Computed values

With transition-state theory on r2SCAN+rVV10 (no better than guessing on published processes), we obtain for the initial uptake of tricarbonyl(trimethylenemethane)ruthenium after the inhibitor acetylacetone (enol) (100 Pa; a full layer wherever it stays) on bare TiN(100) vs. a-SiO2, σ(OH) = 4.1 nm⁻² (precursor pressure of 10 Pa) (remark: this method missed its lab check on sticking probabilities; first steps on ideal surfaces, not a film's selectivity; one patch of a glass that a learned potential made; the limits are for a further step that takes 1 s or no time; the reference surface relaxed to a lower form; the slab has a lower form; this approach missed its lab check on selectivity; uptake on TiN(100) may be too low) a lower limit of log10 of the uptake rate on TiN(100) over that on SiO2 (250 °C) of -25.7, a lower limit of log10 of the uptake rate on TiN(100) over that on SiO2 (350 °C) of -21.7, a upper limit of log10 of the uptake rate on TiN(100) over that on SiO2 (250 °C) of -24.2 and a upper limit of log10 of the uptake rate on TiN(100) over that on SiO2 (350 °C) of -18.4.